1. H2 on F-precovered Ir(111) (7.8 F/nm²), surface cell area 1.03 nm²: rev-vdW-DF2 (remark: an adsorbed state may be short-lived) minimum adsorbate–surface H–Ir distance 1.72 angstrom, H–H bond length in the adsorbate 0.92 angstrom